Computed values

Task: estimate the optB88-vdW result for ordered Ti$_{2}$Mo$_{0.5}$W$_{0.5}$Al$_{3}$ (No. 12) (+1.6% strain applied along the [010] axis).
Answer: DOS within ~0.4 eV of E$_{F}$ 0.611 states/eV per atom

Q: What does vdW-DF3-opt2 give for Si2GeC (C2/m)?
A: The DOS within ~0.4 eV of E$_{F}$ is 0.125 states/eV per atom.

Q: What does LDA give for C$_{3}$HfN$_{3}$Zr$_{5}$ (No. 156)?
A: The DOS within ~0.4 eV of E$_{F}$ is 0.261 states/eV per atom.

Q: What does SOGGA11 give for BaSrIr2Ge6 (Amm2)?
A: The DOS within ~0.4 eV of E$_{F}$ is 0.397 states/eV per atom and the E$_{mix}$ (ref. BaIrGe$_{3}$ and SrIrGe$_{3}$, both I4mm) is 0.154 meV atom⁻¹.